Computed values

| Formula | Theory | Remark | per-path rate constant for adatom exchange with a surface atom at 25 °C [s⁻¹] | per-path rate constant for adatom exchange with a surface atom at 100 °C [s⁻¹] | per-path rate constant for adatom exchange with a surface atom at 250 °C [s⁻¹] | per-path rate constant for adatom exchange with a surface atom at 400 °C [s⁻¹] |
|---|---|---|---|---|---|---|
| Ru monomer on Cu(111) with a quarter of the first-layer atoms replaced by Co | transition-state theory on RPBE with PBEsol's prefactor | not checked against measurements; the added element's arrangement is assumed; the prefactor is assumed, and may be tenfold off | 1.4e-05 | 0.036 | 290 | 42000 |